First-principles data

Ba6Au3Cu9Zn2As10 (P2), large pair separation by r²SCAN -> minimum distance between the two zinc atoms 6.272 Å